Calculated properties

Q: What does optPBE-vdW give for barium azide (BaN₆) (space group Fddd)?
A: The electron band mass is 0.84 m₀.

Q: What does hybrid DFT (HSE06) give for Ni₆Zn₂C (space group Fm-3m) (remark: without LO-TO splitting)?
A: The highest Γ-point phonon frequency is 664 1/cm.

Q: What does WC give for MnGa (space group Cmcm)?
A: The density of states within about 0.2 eV of the Fermi energy is 0.727 states/eV per atom, the average v_F is 3.563 10⁵ m/s, the spin polarization P close to the Fermi level is -21.47 % and the largest local spin magnetic moment μ_spin is 2.836 μB.

Q: What does PET-MAD-S 1.6 (machine-learned potential) give for TiPtAuLi (space group I-4m2)?
A: The lowest zone-centre optic mode frequency (negative when imaginary) is 74.88 1/cm.

Q: What does DFT (r2SCAN) give for TaMo₈ (space group I4/mmm)?
A: The density of states within about 0.2 eV of the Fermi energy is 0.484 states/eV per atom.

Q: What does hybrid DFT (HSE06) give for CsLiS (space group R-3m)?
A: The formation energy is -1.08 eV per atom.

Task: estimate the rev-vdW-DF2 result for HfPbO₄ (space group I4₁/a).
Answer: formation energy -2.36 eV per atom

Task: estimate the DFT-PBEsol result for Ta₂Se (space group P4/nmm) (-1.6% axial strain in the [110] direction).
Answer: density of states within about 0.2 eV of the Fermi energy 0.683 states/eV per atom

Q: What does DFT-PBEsol give for CaYTiPt2 (space group I-4m2) (on the lattice of CaScTiPt2)?
A: The basal-plane ρ_e-ph at room temperature is 59.31 micro-ohm cm, the c-axis ρ_e-ph at room temperature is 67.28 micro-ohm cm, the dimensionless electron–phonon coupling λ_el-ph is 0.470 and the electronic mean free path at room temperature is 3.318 nm.

Task: estimate the PET-OMAD-S (machine-learned potential) result for Ti2ZrAl5 (space group I4/mmm) (remark: without LO-TO splitting).
Answer: highest Γ-point phonon frequency 321 1/cm

Task: estimate the DFT-PBEsol result for Pb₂SSe (space group C2/m).
Answer: mean atomic volume 27.0 A^3/atom

Task: estimate the r2SCANh result for In₄AlP₄As (space group Imm2) ((010) biaxial strain, ε = +1.5%).
Answer: theoretical minimum direct band gap 1.557 eV, energy difference ΔE with respect to the unstrained lattice 4.992 meV/atom and mean biaxial stress (tension positive) 2.111 GPa